Calculated properties

Ti2TaAuC2 (P6_3/mmc); r2SCAN; density: 10.63 g/cm³; energy above competing phases: 2 meV/atom; cohesive energy: 6.81 eV/atom; states at Fermi level: 0.36 per eV per atom